DFT results

Q: What does transition-state theory on HSE06-D3(BJ)//r²SCAN+rVV10 give for the reaction Si-H* + GaEt3 → Si-GaEt2* + C2H6 (ligand exchange on a hydrogen-ended surface) on Si(100)-(2×1):H (one H per dimer atom) (1.18 nm² cell) (remark: not checked against measurements)?
A: The log10 surface reaction rate constant (s⁻¹, from the adsorbed state, 100 °C) is -0.1, the log10 surface reaction rate constant (s⁻¹, from the adsorbed state, 200 °C) is 2.6, the log10 surface reaction rate constant (s⁻¹, from the adsorbed state, 300 °C) is 4.4 and the log10 surface reaction rate constant (s⁻¹, from the adsorbed state, 400 °C) is 5.6.

Q: What does transition-state theory on r²SCAN+rVV10 give for the reaction O-H* + GaCl3 → O-GaCl2* + HCl (first ligand exchange) on wurtzite-phase ZnO(0001) ALD starting surface with 5.6 bridging hydroxyls (OH) per nm² (1.08 nm² cell) (remark: this method missed its lab check on barriers; the polar slab has an unscreened field; the products lie above the transition state; the saddle may be that of another motion)?
A: The log10 of the rate constant in s⁻¹ from an intermediate at 100 °C is -11.4, the log10 of the rate constant in s⁻¹ from an intermediate at 200 °C is -6.0, the log10 of the rate constant in s⁻¹ from an intermediate at 300 °C is -2.5 and the log10 of the rate constant in s⁻¹ from an intermediate at 400 °C is 0.1.

Q: What does transition-state theory on rev-vdW-DF2//r²SCAN+rVV10 give for the reaction H* + H* → H2(g) (recombinative desorption) at the two atoms of one dimer (Si-H and Si-H) on otherwise clean Si(001)-(2×1) with one subsurface Ge atom directly below the reaction site (2.36 nm² cell) (remark: r2SCAN+rVV10 missed its lab check on barriers)?
A: The log10 of the rate constant in s⁻¹ at 400 °C is -3.3, the log10 of the rate constant in s⁻¹ at 600 °C is 0.5, the log10 of the rate constant in s⁻¹ at 800 °C is 3.0 and the log10 of the rate constant in s⁻¹ at 1000 °C is 4.7.

Q: What does transition-state theory on HSE06-D3(BJ)//r²SCAN+rVV10 give for the reaction Al (adatom) + Ga (top layer) → Al (top layer) + Ga (adatom) (an adatom's exchange into the top layer) on clean GaAs(110) surface (1.35 nm² cell) (remark: not checked against measurements)?
A: The log10 of the rate constant in s⁻¹ at 400 °C is 6.3, the log10 of the rate constant in s⁻¹ at 550 °C is 7.5 and the log10 of the rate constant in s⁻¹ at 700 °C is 8.4.

Task: estimate the transition-state theory on HSE06-D3(BJ)//r²SCAN+rVV10 with a CCSD(T) cluster correction result for the etch step (*N)3Si(NH2) + HF(g) + HF(g) → (*N)2SiF(NH2) + *NH + HF(g) (HF breaking the Si-N back bond, with a second HF as the proton's relay) on β-Si3N4(10-10) with 4.5 NH2 and 4.5 NH per nm² (1.32 nm² cell) (remark: r2SCAN+rVV10 missed its lab check on barriers; a higher saddle may lie on the way; a lower adsorbed state, with the proton already passed, may exist; a lower path may exist; a proton is already shared or passed in the adsorbed state; the saddle covers only a later part of the step).
Answer: log10 of the elementary-step rate constant in s⁻¹ from the adsorbed state at T = 25 °C -22.1, log10 of the elementary-step rate constant in s⁻¹ from the adsorbed state at T = 250 °C -7.0 and log10 of the elementary-step rate constant in s⁻¹ from the adsorbed state at T = 600 °C 1.2

Q: What does transition-state theory on r²SCAN+rVV10 give for the reaction Ga (second layer) + Si (top layer) → Ga (top layer) + Si (second layer) (direct exchange between the top two layers; the two bonded atoms swap places directly, with no adatom or vacancy to help) on adsorbate-free Si(001)-(2×1) strained biaxially by +3.0% in the surface plane (2.51 nm² cell) (remark: not checked against measurements; a bare dimer is flat rather than buckled in some state; a structure isn't fully relaxed; its electronic state is in doubt; on this stretched face a flat dimer may be lower; other bonds change too)?
A: The log10 of the rate constant in s⁻¹ at 400 °C is 0.8, the log10 of the rate constant in s⁻¹ at 600 °C is 3.7, the log10 of the rate constant in s⁻¹ at 800 °C is 5.6 and the log10 of the rate constant in s⁻¹ at 1000 °C is 6.8.

Q: What does transition-state theory on HSE06-D3(BJ)//r²SCAN+rVV10 give for the reaction PH3(g) → PH2* + H* (dissociative adsorption) at the two atoms of one dimer (bare Si and bare Si) on clean Si(001)-2×1 with a single P atom at the nearest non-bonded equivalent surface site (2.36 nm² cell) (remark: r2SCAN+rVV10 missed its lab check on barriers; the adsorbed state is at another site)?
A: The log10 k_ads→TS (k in s⁻¹) at 400 °C is 6.9, the log10 k_ads→TS (k in s⁻¹) at 600 °C is 8.2, the log10 k_ads→TS (k in s⁻¹) at 800 °C is 9.0 and the log10 k_ads→TS (k in s⁻¹) at 1000 °C is 9.5.

Q: What does transition-state theory on r²SCAN+rVV10 give for the reaction O-Si(OEt)3* + H2O → O-Si(OH)(OEt)2* + EtOH (co-reactant's ligand exchange; following O-H* + Si(OEt)4 → O-Si(OEt)3* + EtOH; the grafted Si is bonded to one O of the surface) on a-SiO2 surface, OH coverage 4.1 nm⁻² (1.45 nm² cell) (remark: this method missed its lab check on barriers; a higher saddle may lie on the way; a lower path may exist; one patch of a glass that a learned potential made)?
A: The log10 k_ads→TS (k in s⁻¹) at 300 °C is 2.7 and the log10 k_ads→TS (k in s⁻¹) at 400 °C is 3.9.

Q: What does transition-state theory on ωB97M-V//r²SCAN+rVV10 give for the ligand transfer F* + HCOOH → HCOO* + HF, which hands HCOO to a top Ga atom (originally bonded to 3 F and 2 O) on fluorinated beta-Ga2O3(010), 11.6 F/nm² (1.37 nm² cell) (remark: r2SCAN+rVV10 missed its lab check on barriers; a lower path may exist; the barrier may be largely the molecule's release from another site; the saddle may be that of another motion; the surface is metastable, as it has a lower form)?
A: The log10 k_ads→TS (s⁻¹) at 150 °C, adsorbed state as reactant is -1.3, the log10 k_ads→TS (s⁻¹) at 250 °C, adsorbed state as reactant is 1.4 and the log10 k_ads→TS (s⁻¹) at 350 °C, adsorbed state as reactant is 3.3.

Task: estimate the transition-state theory on RPBE//r²SCAN+rVV10 result for the reaction CH3* + H* → CH2* + H2(g) (elimination from an adsorbed fragment; the group's H leaves with the other site's H) at two neighbouring top atoms (C-CH3 and C-H) on otherwise H-covered 4H-SiC(000-1) (0.98 nm² cell) (remark: not checked against measurements).
Answer: log₁₀(k/s⁻¹) for barrier crossing at 1100 °C 1.5, log₁₀(k/s⁻¹) for barrier crossing at 1350 °C 3.7 and log₁₀(k/s⁻¹) for barrier crossing at 1600 °C 5.3

Task: estimate the transition-state theory on rev-vdW-DF2//r²SCAN+rVV10 result for the reaction H* + H* → H2(g) (recombinative desorption) at two bonded surface atoms (Ga-H and N-H) on otherwise clean (11-20)-oriented GaN surface (1.14 nm² cell) (remark: r2SCAN+rVV10 missed its lab check on barriers).
Answer: log10 of the rate constant in s⁻¹ at 700 °C 3.2, log10 of the rate constant in s⁻¹ at 900 °C 4.9 and log10 of the rate constant in s⁻¹ at 1100 °C 6.1

Q: What does transition-state theory on r²SCAN+rVV10 give for the reaction H* + H* → H2(g) (recombinative desorption) at the two atoms of one dimer (Si-H and Si-H) on otherwise clean Si(001)-2×1, with one As atom just under the site (2.36 nm² cell) (remark: this method missed its lab check on barriers)?
A: The log10 of the rate constant in s⁻¹ at 400 °C is -5.7, the log10 of the rate constant in s⁻¹ at 600 °C is -1.3, the log10 of the rate constant in s⁻¹ at 800 °C is 1.5 and the log10 of the rate constant in s⁻¹ at 1000 °C is 3.4.